Simulation summary

elementary step H2O* + Cl* ⟶ HCl* + OH* on Cl-precovered Mo(321) at 7.2 Cl per nm², surface cell area 1.11 nm² by r2SCAN+rVV10//rev-vdW-DF2 (remark: the same calculation in rev-vdW-DF2 missed its lab check on clean surfaces' barriers) => ΔE‡ from the separately adsorbed reactants 0.91 eV, activation energy of the reverse reaction from the separately adsorbed products 0.06 eV
an extra La atom in amorphous Na2Si2O5, charge +1, mean over cells' lowest sites by r²SCAN (remark: this method missed its lab check; a learned potential made the glass) => d_min(La–X), X = any neighbouring atom 2.36 Å
Rh(CH2CHCH2)(CO)2(a) → Rh(CO)2(a) + CH2CHCH2(a) on the rhodium (100) surface by optB88-vdW//rev-vdW-DF2 (remark: this method puts whole depositions too far uphill) => reaction energy relative to isolated adsorbed species, without coadsorbate interactions -0.44 eV
the reaction Ti(N(CH3)2)4* → Ti(CH3NCH2)(N(CH3)2)3* + H* on Si/Ti-terminated C54-TiSi2(131) (axes a < b < c) by RPBE//rev-vdW-DF2 (remark: the reactant is unbound in this method, so this means little) => forward barrier Ea,fwd, referenced to the adsorbed reactant 1.08 eV
glassy SiO2, one NH3 molecule, at one cell's bottleneck, in a ring of 11 Si and 11 O atoms, centred 2.2 Å from the nearest atom of the undisturbed glass, closest contact H to O 2.10 Å by transition-state theory on r2SCAN+rVV10 (remark: not checked against measurements; a learned potential made the glass; may hold only below about 10^3 Pa; a lower path may be missing; uncertain by an order of magnitude or more; a real film may be far more permeable) => log10 P at 25 °C for that cell (dilute-gas permeability P in mol/(m·s·Pa)) -24.0
non-crystalline Ga2O3, O atom (neighbours Ga at 1.84 Å (which has 4 O), Ga at 1.86 Å (5 O), Ga at 2.04 Å (5 O)), melt-quench model no. 5, without defects, 1 eV smearing, energy calibration from the experimental ZnO peak position by r2SCAN with a full core hole (remark: such values missed their lab check; a learned potential made the glass) => O K-edge onset energy (σ = 0.25 Mb) 532.68 eV, O K-edge absorption centroid position in the 528–548 eV window 538.75 eV, location of the 1st of 3 maxima in the O K-edge absorption cross-section 534.5 eV, O K-edge XAS peak position (peak 2 of 3) 537.9 eV, O K-edge XANES peak position (peak 3 of 3) 540.5 eV
4H-SiC in P6_3mc, No. 186, Si_C–Ti_Si center, most stable configuration of each charge state by HSE06 (remark: not checked against measurements) => lowest principal elastic dipole moment at charge 0 (positive sign: defect expands the lattice) 14.8 eV, median of the three elastic dipole tensor eigenvalues for the defect with charge 0 (positive when the crystal tends to expand) 33.0 eV, highest principal component of the elastic dipole tensor, P_max (charge state 0, positive for expansion of the host) 33.0 eV
Si diffusion along the Σ5 (001) twist grain boundary in bcc W by r²SCAN (remark: this method missed its lab check) => energy barrier for Si interstitial or interstitialcy migration along [310] 1.89 eV, energy barrier for Si interstitial or interstitialcy migration along [-130] 1.89 eV
initially clean Al(111) with 1.2 O atoms added per nm², recoil ejection of Al from the surface, θ = 0° kick along the outward normal to Al, 5.224 eV, anchored by 9 Al-Al and 1 Al-O bonds, 0.76 Å below the highest atom, 0.83 nm² cell, 0 K, single trajectory by r2SCAN molecular dynamics => Al restoring force (t = 75.3 fs) 1.18 eV/Å, Al restoring force (t = 93.3 fs) 0.82 eV/Å, Al restoring force (t = 120.3 fs) 0.38 eV/Å, Al restoring force (t = 150.3 fs) 0.24 eV/Å
bare wurtzite ZnO(10-10), ordered monolayer of the alcohol C8H18O (R-OH → RO* + H*, R = octyl, H* on a surface anion), molecular coverage 3.98 nm⁻², 2 per periodic cell by r2SCAN+rVV10 on rev-vdW-DF2 geometries (remark: this kind of calculation missed its lab check; such changes were mostly too negative; protons moved, so the layer isn't quite the equation's product) => ΔΦ (vacuum level shift, no band bending) -0.93 eV
cyclo[C(CH3)(Si)CHCHCHCH] adsorbed on a Sc/Si-terminated ScSi(010) slab (axes c < a < b) by r2SCAN+rVV10//rev-vdW-DF2 (remark: the same calculation in rev-vdW-DF2 missed its lab check; some starts fell apart, so it may be short-lived) => E_form (ref. CH4(g), SiH4(g), H2(g)) 6.16 eV
cubic Mo3Al in Pm-3n, No. 223, chromium diffusion via vacancies, substituting for Mo, as a complex with a vacant Mo site by PBEsol on r2SCAN geometries (remark: the same calculation in r2SCAN missed its lab check; an upper bound) => activation energy of diffusion at a fixed vacancy concentration 3.11 eV
wurtzite GaN in P6_3mc, No. 186, point defect Si_N, charge state q = 0, spin S = 1/2 by r²SCAN => dNN(Si–Ga) 2.21 Å, spring constant for stretching between silicon and the closest gallium atom 13.3 eV/Å², Si–Ga distance to the 2nd nearest Ga atom 2.22 Å, Si–Ga stretching force constant for the 2nd nearest Ga atom 11.5 eV/Å², distance between Si and its 3rd closest Ga neighbor 2.23 Å, Si–Ga bond-stretching force constant k (3rd closest Ga atom) 10.2 eV/Å²
HfZrO4 in Pc, Al on Hf's site next to N on O's site, polar orthorhombic phase, Hf and Zr in alternate (001) planes, charge +1, spin 1/2, on the O site with 2 Hf and 1 Zr at a mean 2.11 Å, about C1 symmetry, nucleus: O with 2 Zr at 2.03 to 2.15 Å and 1 Hf at 2.09 Å, 2.61 Å from the atom with the most spin by DD-PBE0 on HSE06 geometries => ¹⁷O hyperfine coupling (Axx + Ayy + Azz)/3 -9.00 MHz, anisotropic ¹⁷O hyperfine coupling constant b (A∥ = a + 2b) -5.11 MHz, ¹⁷O NQCC 1.64 MHz, ∫(ρ↑ − ρ↓) dV over the atom's Voronoi cell 0.029 electrons
non-crystalline HfO2 carrying 6.7 OH per nm² of surface, surface Hf atom (bonded to 6 O, and to F of the adsorbate; 3.3 Å below the adsorbate-free surface's top heavy atom) beside intact adsorbed CH3F, adsorbate coverage of 0.84 per nm² by PBEsol ΔSCF on r2SCAN+rVV10 geometries (remark: its lab check passed, but had no case like this; one small patch, and a learned potential made the glass; less sure for a transition metal in a compound) => Hf 4f7/2 core-level shift with respect to the substrate line 0.31 eV
added La atom in a-WO3, charge state q = +3, electron chemical potential at midgap, average over the cells' most stable sites by HSE06 on r2SCAN geometries (remark: not checked against measurements; a learned potential made the glass; the glass settled further in some cells) => solution energy referenced to the isolated La atom -15.75 eV